Crystal & Space group & Functional & Number of electrons in occupied 2p states per F atom & Band center ε_2p − E$_{VBM}$ of occupied F states [eV] \\
\hline
C13H7F4N & Pc & r2SCAN+rVV10 & 5.2 & -6.49 \\